DFT-PBE gives ordered AlAs0.75Sb0.25 [Cm, no. 8] a volume of 25.1 A^3/atom.

DFT-r2SCAN gives VSnSe4 [C2/m] a net magnetic moment μ of 0.19 μ_B/atom.

PET-OMAD-S (machine-learned potential) predicts that neutral antisite N on the C sublattice (N_C) in TiZrCN [R3m, no. 160] (28-atom supercell, elemental reference states) has an energy of formation of -2.00 eV.

DFT-PBE predicts that the neutral Ti vacancy (V_Ti) (8-fold site) in Ti5Ge3 [P6_3/mcm, no. 193] (Ge-rich environment, 32 atoms per supercell) (remark: doubtful: it includes the strain energy of another functional's geometry) has an energy of formation of 0.93 eV.

DFT-PBE gives tetragonal silicon disulfide(110) surface [I-42d, no. 122] (8.0-Å-thick slab) a surface energy per unit area of 0.56 J/m2.

DFT-PBE predicts that C11b tungsten disilicide(100) surface (4.8-Å-thick slab) has an average DOS within approximately ±0.2 eV of the Fermi level of 0.861 states/eV per atom.

DFT-PBE predicts that MgZnAl4Se8 [F-43m, no. 216] has an enthalpy of formation of -0.92 eV/atom.

DFT-PBE gives W4Re(0001) surface [R-3m, no. 166] (4.5-Å-thick slab) (remark: doubtful: it includes the strain energy of another functional's geometry) a surface energy per unit area of 3.65 J/m2.

PET-OMat-S (machine-learned potential) gives TaAl [R-3m, no. 166] a volume of 17.4 A^3/atom.

DFT-PBEsol gives the (11-20) face of strontium disilicide (SrSi2) [R-3m, no. 166] (5.8-Å-thick slab) a surface energy per unit area of 0.86 J/m2.

DFT-PBEsol predicts that GaAl3N3P(11-20) surface [P3m1, no. 156] (8.2-Å-thick slab) has a computed direct gap Eg,dir of 0.979 eV.

DFT-r2SCAN predicts that ordered BaI0.25Cl1.75 [Pm, no. 6] has a vt (polycrystal) of 1.769 km/s and a Debye temperature from elastic constants of 187.8 K.